Computed values

reaction Co(acac)2(g) + BH3(g) → Co(s) + BH2OC(CH3)(CHC(CH3)(O))(g) + 2 C2H4(g) + CO2(g), acac: acetylacetonate | RPBE//rev-vdW-DF2 (remark: this method missed its lab check, putting depositions too far uphill) | electronic reaction energy -1.54 eV | reaction free energy with each gas at 1 bar (200 °C) -3.09 eV | reaction free energy with each gas at 1 bar (300 °C) -3.40 eV | reaction free energy with each gas at 1 bar (400 °C) -3.70 eV